Formula & Symmetry & System & Theory & Average volume per atom [Å3/atom] \\
\hline
ScTiAl2O6 & I-42m & at 5 GPa & LDA & 9 \\